Calculated properties

Compound  Symmetry  Theory  Remark  Energy of mixing from Sr3Zn and Ba3Zn in the P4/mmm structure [meV/atom]
Zn$_2$Sr$_3$Ba$_3$  Immm  AM05  doubtful: it includes the strain energy of another functional's geometry  -1.157